Computed values

| Crystal | Space group | System | Functional | Calculated E_g [eV] |
|---|---|---|---|---|
| CsNa2TaSe3O | Cm | at 3 GPa | AM05 | 2.67 |
| La3TiO4Cl5 | Pnma, #62 | (100) in-plane biaxial strain of -2% | r2SCAN+D3(BJ) | 4.01 |
| Mn4GaSn3 | R3 | - | PBEsol+DMFT | 0.00 |
| Cu2CdGeSeS3 | Cm, #8 | Cm chemical order, 67% hetero-pairs | DFT-PBEsol | 0.24 |
| RuBi4Cl2 | I4/m | - | HSE06+D3 | 1.27 |
| ReNiSn intermetallic | F-43m, #216 | same cell size and shape as MnNiSn | MS-PBEl | 0.00 |
| BaScP2O8 | P-3m1, #164 | - | DFT (r2SCAN) | 0.00 |
| lithium lutetium telluride LiLuTe2 | R-3m, #166 | - | hybrid DFT (HSE06) | 1.70 |